Compound & Space group & System & Functional & Remark & Result & observed \\
\hline
SnWS4 & - & sheet & PBEsol & - & N(E) within ~0.4 eV of E$_{F}$ 0.295 states/eV per atom & - \\
Zr2Ga & I4/mcm & - & PBEsol & - & N(E) within ~0.4 eV of E$_{F}$ 0.977 states/eV per atom & - \\
Ge$_{3}$Si$_{2}$C & Cm & - & LAK & - & N(E) within ~0.4 eV of E$_{F}$ 0.082 states/eV per atom & - \\
HfTaNb$_{2}$C$_{4}$ & P4mm & V$_{\mathrm{Nb}}^{0}$ center (site 1 of 2), 32 atoms/cell & r2SCAN+SOC & - & N(E) within ~0.4 eV of E$_{F}$ 0.262 states/eV per atom & - \\
Pt$_{3}$NiSi$_{4}$ & Pm & - & PBE & - & N(E) within ~0.4 eV of E$_{F}$ 0.278 states/eV per atom & - \\
TaWS$_{2}$Se$_{2}$ & P3m1 & Br$_{\mathrm{S}}$ center (next to 3 W), substituted fraction x = 1/8 & LDA & doubtful: the average over energy may be far from the value at the Fermi level itself, and can even change the other way & N(E) within ~0.4 eV of E$_{F}$ 0.344 states/eV per atom & - \\
WRuO$_{4}$ & Cmmm & P$_{\mathrm{O}}$ center (next to 2 Ru and 1 W), 25% P substitution & MS2 & - & N(E) within ~0.4 eV of E$_{F}$ 0.453 states/eV per atom & - \\
Ta2WNb3C3N3 & P31m & - & WC & - & N(E) within ~0.4 eV of E$_{F}$ 0.364 states/eV per atom & - \\
NaTh3 & Pm-3m & - & r²SCAN & - & N(E) within ~0.4 eV of E$_{F}$ 1.355 states/eV per atom & - \\
AuSb$_{2}$ & Pa-3 & - & PBE & - & N(E) within ~0.4 eV of E$_{F}$ 0.441 states/eV per atom & - \\
Li3Al2 & R-3m & Si substituting for Al, 1 in 14 & PBE & - & N(E) within ~0.4 eV of E$_{F}$ 0.177 states/eV per atom & - \\
CoNi3Si8 & Pm-3m & Al substituting for Si, 6.25% Al & PBE & - & N(E) within ~0.4 eV of E$_{F}$ 0.183 states/eV per atom & - \\
HfSc3N4 & Pm-3m & C substituting for N (next to 2 Hf and 4 Sc), 1 in 16 & PBE & - & N(E) within ~0.4 eV of E$_{F}$ 0.135 states/eV per atom & - \\
PtNiGe & Pmmn & - & PBEsol & - & N(E) within ~0.4 eV of E$_{F}$ 0.482 states/eV per atom & - \\
Sr$_{2}$LaIn & Fm-3m & - & RPBE & - & N(E) within ~0.4 eV of E$_{F}$ 1.551 states/eV per atom; elastic constant C$_{11}$ 14.31 GPa; elastic constant C$_{12}$ 23.65 GPa; elastic constant C$_{44}$ 17.31 GPa; max. Γ phonon freq. (computed cell) 98.49 1/cm & - \\
PdAuSn$_{8}$ & C2 & In$_{\mathrm{Sn}}$ center (site 1 of 2), substituted fraction x = 1/24 & PBEsol & - & N(E) within ~0.4 eV of E$_{F}$ 0.403 states/eV per atom & - \\
AuCuSn2 & P-3m1 & - & r2SCAN+D3(BJ)-ATM+SOC & - & N(E) within ~0.4 eV of E$_{F}$ 0.326 states/eV per atom & - \\
LiFeP & P4/nmm & Sb substituting for P, 25% Sb & AM05 & - & N(E) within ~0.4 eV of E$_{F}$ 0.567 states/eV per atom & - \\
TiNbRu4Al2 & R-3m & neutral B interstitial, 32-atom cell & r²SCAN & - & N(E) within ~0.4 eV of E$_{F}$ 0.185 states/eV per atom & - \\
Cu2Sb-type MnAlGe & - & - & WC & - & N(E) within ~0.4 eV of E$_{F}$ 0.492 states/eV per atom; DOS spin polarization near E$_{F}$ -38.30 %; maximum site-projected spin moment 1.743 Bohr magnetons & ordered moment = 1.7 μB (Cu2Sb type, for Mn, M(I) site) \\
HfZrSe$_{2}$Te$_{2}$ & P-3m1 & V$_{\mathrm{Se}}^{0}$ center, 24 atoms/cell & rev-vdW-DF2 & - & N(E) within ~0.4 eV of E$_{F}$ 0.494 states/eV per atom & - \\
purple plague (AuAl2) & Fm-3m & - & r2SCAN+D3(BJ) & doubtful & N(E) within ~0.4 eV of E$_{F}$ 0.320 states/eV per atom & - \\
Sr$_{2}$TiRuO$_{6}$ & P4/mmm & - & PBEsol & - & N(E) within ~0.4 eV of E$_{F}$ 0.356 states/eV per atom; DOS spin polarization near E$_{F}$ -1.33 %; maximum site-projected spin moment 0.098 Bohr magnetons & - \\
Zr$_{3}$CN & R-3 & - & RPBE & - & N(E) within ~0.4 eV of E$_{F}$ 0.600 states/eV per atom & - \\